{"compound": "Ir(cyclo[CH2CH2CHCHCH2CHCHCH]) adsorbed on Al/Ir-terminated IrAl(110)", "method": "rev-vdW-DF2", "net QTAIM charge on the adsorbate [e]": -0.48, "ΔΦ_ads at an area of 1.02 nm² per adsorbate [eV]": -1.31, "highest-frequency harmonic mode of the adsorbate [cm⁻¹]": 3049}
{"compound": "gas-phase reaction Al(NEt2)3 → AlH(NEt2)2 + EtN=CHMe", "method": "transition-state theory on CCSD(T)//PBE0-D3(BJ)", "remark": "not checked against measurements", "log10 k∞ (s⁻¹) at 200 °C": -4.8, "log10 k∞ (s⁻¹) at 300 °C": -1.7, "log10 k∞ (s⁻¹) at 400 °C": 0.5}